{"formula": "V3WB8", "sg": "P6/mmm", "xc": "r²SCAN-L", "remark": "doubtful: it includes the strain energy of another functional's geometry", "formation energy referenced to the P6/mmm phases of VB2 and WB2 [meV atom⁻¹]": -9.337}
{"formula": "VW3B8 (vanadium tungsten boride)", "sg": "P6/mmm, hexagonal", "xc": "DFT (LDA)", "remark": "doubtful: it includes the strain energy of another functional's geometry", "formation energy referenced to the P6/mmm phases of VB2 and WB2 [meV atom⁻¹]": -1.760}